Simulation summary

[rev-vdW-DF2//r2SCAN+rVV10] SiOCH, modeled as methylated amorphous SiO2 with 2.8 Si-CH3 and 1.4 OH per nm², reaction O-H* + AlHMe2 → O-AlHMe* + CH4 (AlHMe2 = hydridodimethylaluminium), A = 1.45 nm² per cell (remark: not checked against measurements; one patch of a glass that a learned potential made; the slab may have a lower form): reaction energy to the adsorbed products, relative to the separated reactants = -2.16 eV, reaction energy between isolated reactants and isolated products = -2.00 eV, reaction energy for desorption of the gaseous product = 0.16 eV
[r2SCAN+rVV10] clean Si(001)-(2×1) apart from the reaction site, reaction SnH2* → SnH* + H* (decomposition of an adsorbed fragment; the group's H moves to a surface Si atom that is bonded to its site) bridging neighbouring atoms of two dimers in one row (Si and Si), A = 2.36 nm² per surface cell (remark: not checked against measurements): best-site reaction energy to the product, among the sites sampled = -0.88 eV
[RPBE//rev-vdW-DF2] CNH* → CN* + H* on Mo(111) (remark: not checked against measurements): reaction energy with each species adsorbed separately = -0.58 eV
[rev-vdW-DF2 on r2SCAN+rVV10 geometries] hydrogenated amorphous silicon-carbon alloy (a-SiC:H) with 42 at.% H (model composition Si40C44H60), reaction Si-CH3 + H2 → Si-H + CH4 of one molecule with one Si-CH3 bond, at one 1.88 Å bond picked for a low transition state and for a low product, with the attacked Si bonded to 2 C and 2 Si, and the leaving C to 3 H and 1 Si at angles of 108°, 109° and 114° to the bond (remark: the same calculation in r2SCAN+rVV10 missed its lab check on reaction energies; the glass is a bond-switching model): final-state energy relative to the free reactant molecule and pristine glass (by-product in the gas phase, negative if exoergic) = -0.51 eV
[rev-vdW-DF2] CH3NCH* → CH3NC* + H* on Ru(0001) (remark: not checked against measurements): reaction energy with each species adsorbed separately = 0.06 eV
[HSE06-D3(BJ)//r2SCAN+rVV10] clean (001) surface of silicon with 2×1 periodicity, reaction H2O(g) → OH* + H* (dissociative adsorption) at neighbouring atoms of two dimers in one row (bare Ge and bare Ge), A = 2.36 nm² per surface cell (remark: not checked against measurements; a state with two lone dangling bonds may have a lower, spin-polarized form): E(product) − E(separated reactants) = -0.98 eV
[rev-vdW-DF2] the reaction AlHCl* → AlCl* + H* on Al/Rh-terminated RhAl(110) (remark: this method puts whole depositions too far uphill; a bond is so stretched that an adsorbate may be little more than its pieces): reaction energy with each species adsorbed separately = -0.15 eV
[rev-vdW-DF2] reaction AlH2(hfac)* → AlH(hfac)* + H* on Rh(111), hfac: hexafluoroacetylacetonate (remark: this method puts whole depositions too far uphill): reaction energy with each species adsorbed separately = -0.74 eV
[r2SCAN on r2SCAN+rVV10 geometries] amorphous Si44O66 cell representing SiOₓ at x = 1.5, reaction Si-Si + HF → Si-F + H-Si of one molecule with one Si-Si bond, scission of a representative 2.33 Å Si–Si bond, attacked end attached to 1 O and 3 Si, leaving end to 3 O and 1 Si at 105°, 110° and 115° relative to the scissile bond (remark: the same calculation in r2SCAN+rVV10 missed its lab check on reaction energies; the glass is a bond-switching model): E(product) − E(empty glass) − E(free molecule) = -0.67 eV
[RPBE//rev-vdW-DF2] reaction TiCl4* + SiI3* → TiCl3* + SiClI3* on Si-terminated C49-TiSi2(021) (axes a < c < b) (remark: this method puts whole depositions too far uphill; the surface itself rearranges; an adsorbate has partly split): reaction energy with each species adsorbed separately = 0.33 eV
[r2SCAN+rVV10] monoclinic HfO2(001) with a bridging hydroxyl coverage of 7.6 OH/nm², reaction O-H* + (O)2Hf(NEtMe)2* → (O)3Hf(NEtMe)* + HNEtMe (later ligand exchange; following O-H* + Hf(NEtMe)4 → O-Hf(NEtMe)3* + HNEtMe and then O-H* + O-Hf(NEtMe)3* → (O)2Hf(NEtMe)2* + HNEtMe; the grafted Hf is bonded to three O of the surface), A = 1.06 nm² per surface cell (remark: not checked against measurements): ΔE_rxn (separated products, best site found) = 0.81 eV
[rev-vdW-DF2] elementary step Al(CH3)I* + * → AlI* + CH3* on Al-terminated Al3Ta(110) (remark: this method puts whole depositions too far uphill; the surface itself rearranges): reaction energy with each species adsorbed separately = 0.59 eV
[PBE0-D3(BJ) on r2SCAN+rVV10 geometries] OSG network (SiCOH) of composition Si30C10O55H30 with a third as many CH3 groups as silicon atoms, reaction Si-O + H2O → Si-OH + H-O of one molecule with one Si-O bond, one bond chosen as representative, 1.6 Å long, coordination 4 O at the attacked Si and 2 Si at the leaving O, angle at that O 145° (remark: the same calculation in r2SCAN+rVV10 missed its lab check on reaction energies; the glass is a bond-switching model): E(product) − E(empty glass) − E(free molecule) = 0.34 eV
[HSE06-D3(BJ)//r2SCAN+rVV10] OH-terminated amorphous Ta2O5 (4.7 OH nm⁻²), reaction O-[C5H13O2Si]* + MoO2Cl2 → O-MoO2Cl* + [C5H13O2Si]Cl at a full inhibitor layer of trimethoxy(propyl)silane (bound by Si(nPr)(OMe)3 + H* → SiC5H13O2* + CH4O; 1.6 per nm²), less one molecule per cell,, A = 1.27 nm² per cell (remark: not checked against measurements; one patch of a glass that a learned potential made; the slab has a lower form): reaction energy to the adsorbed products, relative to the separated reactants = -0.31 eV
[r2SCAN+rVV10//rev-vdW-DF2] reaction IrO(MeCp)* → Ir(MeCp)* + O* on Ir(211) (remark: this method puts whole depositions too far uphill): reaction energy with each species adsorbed separately = -0.94 eV
[r2SCAN on r2SCAN+rVV10 geometries] amorphous Al2SiO5, reaction Al-O + HF → Al-F + H-O of one molecule with one Al-O bond, at one 1.72 Å bond picked for a low transition state, with the attacked Al bonded to 4 O, and the leaving O to 1 Si and 1 Al at an angle of 156° to the bond (remark: the same calculation in r2SCAN+rVV10 missed its lab check on reaction energies; a learned potential made the glass; other bonds change too; the search is unsure in glasses with a metal; the molecule splits at another bond first; the attacked bond doesn't fully break): E(product) − E(empty glass) − E(free molecule) = -1.35 eV